Simulation summary

Sm2Mo2O7 (space group I41/a) by r²SCAN+U (remark: without LO-TO splitting) -> highest zone-center phonon frequency 715 cm-1
η-TiNi<sub>3</sub> by DFT (r2SCAN) (remark: without LO-TO splitting) -> highest zone-center phonon frequency 299 cm-1
K-Au-Bi compound K<sub>2</sub>AuBi (space group #63) by r²SCAN+rVV10 (remark: without LO-TO splitting) -> highest zone-center phonon frequency 156 cm-1
Ru5Si3 (space group Pbam) by DFT (r2SCAN) (remark: without LO-TO splitting) -> highest zone-center phonon frequency 421 cm-1
NaSm<sub>3</sub>GeS<sub>7</sub> (space group #173) by DFT (r2SCAN) (remark: without LO-TO splitting) -> highest zone-center phonon frequency 427 cm-1
Zr<sub>4</sub>SiN<sub>2</sub> (space group #63) by DFT (r2SCAN) (remark: without LO-TO splitting) -> highest zone-center phonon frequency 515 cm-1
barium magnesium tantalum oxide (Ba<sub>3</sub>MgTa<sub>2</sub>O<sub>9</sub>) (space group #164) by DFT (r2SCAN) (remark: without LO-TO splitting) -> highest zone-center phonon frequency 812 cm-1
NiSb<sub>2</sub>F<sub>8</sub> (space group #15) by r²SCAN+U (remark: without LO-TO splitting) -> highest zone-center phonon frequency 634 cm-1
Fe-Pd compound FePd<sub>5</sub> (space group #189) by DFT (r2SCAN) (remark: without LO-TO splitting) -> highest zone-center phonon frequency 223 cm-1
WMo3Se8 (space group P-6m2) by r²SCAN+rVV10 (remark: without LO-TO splitting) -> highest zone-center phonon frequency 355 cm-1
TeSe<sub>2</sub> (space group #1) by r²SCAN+rVV10 (remark: without LO-TO splitting) -> highest zone-center phonon frequency 222 cm-1
silver gallium aluminum selenide (Ag<sub>3</sub>Ga<sub>2</sub>AlSe<sub>6</sub>) (space group #82) by DFT (r2SCAN) (remark: without LO-TO splitting) -> highest zone-center phonon frequency 358 cm-1
lithium strontium ruthenium oxide (LiSr<sub>3</sub>RuO<sub>6</sub>) (space group #167) by DFT (r2SCAN) (remark: without LO-TO splitting) -> highest zone-center phonon frequency 679 cm-1
Rb<sub>2</sub>Sn(IO<sub>3</sub>)<sub>6</sub> (space group #148) by DFT (r2SCAN) (remark: without LO-TO splitting) -> highest zone-center phonon frequency 823 cm-1
CsAuPSeS<sub>2</sub> (space group #12) by r²SCAN+rVV10 (remark: without LO-TO splitting) -> highest zone-center phonon frequency 535 cm-1
BaSi2B2O8 (space group Pnma) by DFT (r2SCAN) (remark: without LO-TO splitting) -> highest zone-center phonon frequency 1164 cm-1